With HSE06, we obtain for a substitutional F impurity at the O site next to a substitutional F impurity at the O site in alpha-quartz SiO₂ (charge -1, spin 1/2, about C1 symmetry, nucleus: Si with 4 O at 1.58 to 1.63 Å, 3.14 Å from the atom with the most spin) (remark: this charge is never the stable one; the isotropic part lacks core polarization) an isotropic part of the ²⁹Si hyperfine tensor of -28.7 MHz and an anisotropic HF interaction constant b for ²⁹Si (defined by A∥ = a + 2b) of -1.76 MHz.
With PBEsol on HSE06 geometries, we obtain for Mn on Si's site in diamond cubic Si [Fd-3m] (charge 0, spin 3/2, about C3v symmetry, nucleus: Si with 4 Si at 2.36 to 2.37 Å, 5.94 Å from the atom with the most spin, mean of 6 alike) (remark: may be spin-contaminated; the isotropic part lacks core polarization) an isotropic part of the ²⁹Si hyperfine tensor of 1.40 MHz and an anisotropic HF interaction constant b for ²⁹Si (defined by A∥ = a + 2b) of 0.55 MHz.